Computed values

crystal; space group; system; method; electron affinity χ [eV]
tetragonal Lu₂Si₂O₇(001); #96; outermost layer half a plane of Lu₂Si₂O₂, subsurface O, O, O, O, O, Lu₂Si₂O₂, O, O, O, O, O, Lu₂Si₂O₂, O, O, O, O, O and Lu₂Si₂O₂, from the bulk band edges; hybrid DFT (HSE06); 0.3